First-principles data

rhombohedral Re3SiAs6 (R-3m, No. 166) by r2SCAN+rVV10 → volume 16.5 Å³/atom